formula  space group  theory  DOS near EF (about ±0.4 eV) [states/eV per atom]
Hf3Ti2Ge3  P63/mcm  GAM  0.580